DFT results

Calculations on the rock-salt NdN(210) surface (NdN-terminated, with NdN beneath) with DFT (r2SCAN) yield a surface energy per unit area of 1.27 J/m².
With r²SCAN+rVV10, we obtain for the InSiTe(0001) surface [R-3m, no. 166] (Te-terminated, with In beneath) a surface energy per unit area of 0.13 J/m².
Calculations on the 3C-SrIrO₃(001) surface (terminated by half a layer of Sr₂Ir₂, with O beneath) with DFT (r2SCAN) yield a surface energy per unit area of 1.32 J/m².
With DFT (r2SCAN), we obtain for the CuCo(PO₄)₂(10-1) surface [P2₁/m, no. 11] (terminated by 3 O, with Co beneath) a surface energy per unit area of 0.32 J/m².
With r²SCAN+rVV10, we obtain for the (0001) surface of MgAl2S4 [R-3m] (ending in S over Al) a surface energy per unit area of 0.12 J/m².
Calculations on the InSbSe₂(10-14) surface [R-3m, no. 166] (InSbSe₂-terminated, with InSbSe₂ beneath) with r²SCAN+rVV10 yield a surface energy per unit area of 0.35 J/m².
Calculations on the (010) surface of Ca3Ru2O7 [P2/c] (ending in 2 O over O) with DFT (r2SCAN) yield a surface energy per unit area of 1.14 J/m².
Calculations on the SrPdP(10-12) surface [P6₃/mmc, no. 194] (PdP-terminated, with 2 Sr beneath) with DFT (r2SCAN) yield a surface energy per unit area of 0.86 J/m².
With DFT (r2SCAN), we obtain for the ZrPd₂Pt₅(101) surface [I4/mmm, no. 139] (terminated by half a layer of Pt, with Pt and Pd beneath) a surface energy per unit area of 2.15 J/m².
Calculations on the Sr₃Cr₂O₈(01-15) surface [R-3m, no. 166] (O-terminated, with 2 O beneath) with DFT (r2SCAN) yield a surface energy per unit area of 0.68 J/m².
Calculations on the C₂₄H₂₄Cl₆Cu₂N₄O₈(01-1) surface [P-1, no. 2] (Cl-terminated, with HCl, Cl, half a layer of C₂H₂, CH₂ and H beneath) with r²SCAN+rVV10 yield a surface energy per unit area of 0.13 J/m².
Calculations on the SrGa₂O₄(100) surface [P2₁/c, no. 14] (O-terminated, with O and Ga beneath) with DFT (r2SCAN) yield a surface energy per unit area of 0.97 J/m².